Simulation summary

At the N12 level, monoclinic Be2Si2P3Sb in C2 shows an incompressibility of 96 GPa. At the r²SCAN level, AlB2 in P6/mmm shows an incompressibility of 194 GPa. When AlB2 (P6/mmm) is measured, the bulk modulus is 170 GPa. According to PET-OMAD-S (machine-learned potential), rhombohedral AlB4P3As2 in R3m has an incompressibility of 123 GPa. According to PET-MAD-S 1.6 (machine-learned potential), K2CdSiTe4 in I-42m has an incompressibility of 20 GPa. At the PET-OMAD-S (machine-learned potential) level, tetragonal LiNaSe in P4/nmm shows an incompressibility of 31 GPa. At the PET-OMat-S (machine-learned potential) level, CsNaCdS2 in I-4m2 shows an incompressibility of 20 GPa. According to SevenNet-0 (machine-learned potential), Mg6CuGa in I4/mmm has an incompressibility of 47 GPa. According to GGA-PBEsol, rock salt silver chloride has an incompressibility of 57 GPa. Experimentally, it has a bulk modulus of 42 GPa (300 K, isothermal, from elastic constants).